formula	space group	system	functional	theoretical band gap [eV]
CoMo	P4/mmm, no. 123	+2% biaxial strain in the (001) plane	DFT (PBEsol)	0.0